First-principles data

| compound | system | functional | remark | result |
|---|---|---|---|---|
| As substituting for one Mo atom at a depth of 4.6 Å in Mo(100) | - | r²SCAN+rVV10 on rescaled rev-vdW-DF2 geometries | the same calculation in rev-vdW-DF2 missed its lab check on pure metals | E_subst for As replacing Mo, with μ(As) = E(AsH3, gas) − (3/2)E(H2, gas) and μ(Mo) = E(solid Mo) per atom 0.11 eV |
| (112) slab of tetragonal WSi2 with one F atom substituted at the W site 5.1 Å below its Si-terminated surface | relaxed F position: off-site | RPBE on rescaled rev-vdW-DF2 geometries | the same calculation in rev-vdW-DF2 missed its lab check on pure metals | E_sub (F from HF(g) − ½H2(g), W to W(s)) 4.03 eV |
| Pt in place of one Rh atom in the top plane of the Rh(111) surface | - | BEEF-vdW on rescaled rev-vdW-DF2 geometries | the same calculation in rev-vdW-DF2 missed its lab check on pure metals | formation energy of substitutional Pt on the Rh site (referenced to the elemental solids) -0.38 eV; segregation energy E_seg with respect to the same type of site at a depth of 4.3 Å (negative if this site is favoured) -0.33 eV |
| C in place of one Ru atom 2.1 Å below the Al/Ru-terminated RuAl(110) surface | C relaxes off the site | RPBE on rescaled rev-vdW-DF2 geometries | the same calculation in rev-vdW-DF2 missed its lab check on pure metals | E_sub (C from CH4(g) − 2 H2(g), Ru to Ru(s)) 3.37 eV; segregation energy E_seg with respect to the same type of site at a depth of 4.2 Å (negative if this site is favoured) -0.86 eV |
| Si in place of one Ti atom 4.2 Å below the Si-terminated C49-TiSi2(021) surface | axes a < c < b | r²SCAN+rVV10 on rescaled rev-vdW-DF2 geometries | the same calculation in rev-vdW-DF2 missed its lab check on pure metals; the real surface would probably be partly covered by its own adatoms | formation energy of substitutional Si on the Ti site (referenced to the elemental solids) 4.94 eV |
| substitutional Ni at the Rh site 4.3 Å below the Al/Rh-terminated RhAl(110) surface | - | BEEF-vdW on rescaled rev-vdW-DF2 geometries | the same calculation in rev-vdW-DF2 missed its lab check on pure metals | substitutional defect formation energy E_f (μ_Ni from ferromagnetic bulk Ni, μ_Rh from bulk Rh) 1.10 eV |
| As substituting for one Si atom in the top layer of the Ni/Si-terminated NiSi(010) surface | cell edges b₀ < a₀ < c₀ | r²SCAN+rVV10 on rescaled rev-vdW-DF2 geometries | the same calculation in rev-vdW-DF2 missed its lab check on pure metals | E_subst for As replacing Si, with μ(As) = E(AsH3, gas) − (3/2)E(H2, gas) and μ(Si) = E(solid Si) per atom -1.17 eV; segregation energy E_seg with respect to the same type of site at a depth of 5.0 Å (negative if this site is favoured) -1.22 eV |
| Mo substituting for one Si atom at a depth of 1.9 Å in Si-terminated NbSi2(10-12) | - | r²SCAN+rVV10 on rescaled rev-vdW-DF2 geometries | the same calculation in rev-vdW-DF2 missed its lab check on pure metals | formation energy of substitutional Mo on the Si site (referenced to the elemental solids) 1.80 eV; segregation energy E_seg with respect to the same type of site at a depth of 4.1 Å (negative if this site is favoured) -0.52 eV |
| one S dopant at a first-layer Cu lattice site of the Cu(110) slab | - | BEEF-vdW on rescaled rev-vdW-DF2 geometries | the same calculation in rev-vdW-DF2 missed its lab check on pure metals; metastable, as the impurity lies lower away from the site | substitution energy of S for Cu (S referenced to gas-phase H2S minus H2, Cu to solid Cu) -0.92 eV; segregation energy E_seg with respect to the same type of site at a depth of 3.7 Å (negative if this site is favoured) -1.68 eV |
| Cl substituting for one Al atom at a depth of 5.7 Å in Al-terminated NiAl(100) | - | RPBE on rescaled rev-vdW-DF2 geometries | the same calculation in rev-vdW-DF2 missed its lab check on pure metals; the clean slab may be magnetic | E_sub (Cl from HCl(g) − ½H2(g), Al to Al(s)) 4.97 eV |
| Hf substituting for one Ru atom at a depth of 2.2 Å in Ru/Si-terminated RuSi(110) (CsCl structure) | - | BEEF-vdW on rescaled rev-vdW-DF2 geometries | the same calculation in rev-vdW-DF2 missed its lab check on pure metals | formation energy of substitutional Hf on the Ru site (referenced to the elemental solids) 0.99 eV; segregation energy E_seg with respect to the same type of site at a depth of 4.2 Å (negative if this site is favoured) -0.72 eV |
| P substituting for one Si atom at a depth of 4.5 Å in Si-terminated IrSi(011) | cell edges b₀ < a₀ < c₀ | r²SCAN+rVV10 on rescaled rev-vdW-DF2 geometries | the same calculation in rev-vdW-DF2 missed its lab check on pure metals | E_subst for P replacing Si, with μ(P) = E(PH3, gas) − (3/2)E(H2, gas) and μ(Si) = E(solid Si) per atom 0.17 eV |